Crystal; Symmetry; Case; Method; Remark; Surface energy [J/m2]
SrV2O6; C2/c; (001) surface, 5.6 Å film; PET-OMat-S (machine-learned potential); -; 0.32
CuGeSiP3(010); No. 8; 5.6 Å film; r2SCAN; -; 0.91
Ga3NbTi4(100); No. 139; 10.9 Å film; HSE06; doubtful: it includes the strain energy of another functional's geometry; 2.00
Cu2BaTe2(010); No. 62; 6.6 Å film; PBEsol; -; 0.52
TmNaS2(11-20); No. 166; 3.9 Å film; MACE-MPA-0 (machine-learned potential); -; 0.64
SnLaSe(100); No. 129; 8.4 Å film; HSE06; doubtful: it includes the strain energy of another functional's geometry; 0.81
In6Au2Pd(001); No. 71; 6.9 Å film; SG4; doubtful: it includes the strain energy of another functional's geometry; 0.79
CsNa2CuS2; I4/mmm; (100) surface, 7.4 Å film; SevenNet-0 (machine-learned potential); doubtful: the cells may differ in a second way, such as a distortion that only some of them made, so their differences needn't come from the stated change; 0.27
Sn2Au2Sb(010); No. 36; 12.6 Å film; PBEsol; -; 0.54
Zn2PtCo(110); No. 225; 4.2 Å film; LDA+SOC; doubtful: it includes the strain energy of another functional's geometry; 1.92
Ruddlesden-Popper Sr2TiO4; I4/mmm; (100) surface, 7.7 Å film; PBEsol; -; 1.02
Sn2AuCu2Ag(010); No. 63; 12.6 Å film; r2SCAN; -; 0.60
TaZr4N4(001); No. 87; 4.6 Å film; PET-MAD-S 1.6 (machine-learned potential); -; 1.78
InCo2Nb2(100); No. 127; 3.5 Å film; PBEsol; -; 2.41
Ag3LaSb2(10-10); No. 164; 16.0 Å film; r2SCAN+D3(BJ); -; 1.08
Ga4BNP4(010); No. 8; 7.2 Å film; r2SCAN; -; 0.72
TiNb3C2Ge2(11-20); No. 156; 6.3 Å film; r2SCAN; -; 2.31
Al2Ni3Co2(110); No. 12; 9.8 Å film; MEAM (force field); -; 2.19
InNb4C2P(11-20); No. 187; 4.8 Å film; r2SCAN; -; 2.32
Al2Sr(11-20); No. 191; 11.6 Å film; LDA; doubtful: it includes the strain energy of another functional's geometry; 1.16
CoSc2Mg2(101); No. 139; 12.3 Å film; HSE06; doubtful: it includes the strain energy of another functional's geometry; 1.70
CuPd3(0001); No. 194; 6.7 Å film; PBEsol; -; 1.61
YCa4Se5(100); No. 139; 8.2 Å film; HSE06; doubtful: it includes the strain energy of another functional's geometry; 0.86
AgAu2(100); No. 62; 11.6 Å film; LDA; doubtful: it includes the strain energy of another functional's geometry; 1.43
Sc2SbS; R-3m; (11-20) surface, 9.5 Å film; SevenNet-l3i5 (machine-learned potential); -; 0.90
ε-SnCu3(001); No. 59; 14.3 Å film; HSE06; doubtful: it includes the strain energy of another functional's geometry; 0.90
ruthenium (Ru); No. 166; (0001) face, 10.7 Å film; r2SCAN; -; 2.68
PdRb2H2(001); No. 139; 12.7 Å film; HSE06; doubtful: it includes the strain energy of another functional's geometry; 0.08
HfTiB4; I-4m2; (100) surface, 6.4 Å film; SevenNet-0+D3(BJ) (machine-learned potential); -; 3.78
AlGa3InSb5(010); No. 8; 6.6 Å film; HSE06; -; 0.55
Pt3Fe(100); No. 139; 5.8 Å film; MACE-MPA-0 (machine-learned potential); -; 2.07
PtSeTe(010); No. 11; 9.8 Å film; PET-OMAD-S (machine-learned potential); -; 0.97